crystal & symmetry & system & method & result \\
\hline
Sr2Ru2As2N & C2/m, monoclinic & Sb on the As site (Sb_As), 1 in 8 & DFT-r2SCAN & lattice parameter a 11.56 angstrom; cell parameter along the b axis 4.042 angstrom; c-axis lattice parameter 7.264 angstrom; avg. dopant–NN distance (3 neighbors) 2.613 angstrom; relative change in mean atomic volume 1.767 % \\
Co3Si7 & Im-3m, cubic & - & DFT-r2SCAN & lattice parameter a 7.909 angstrom \\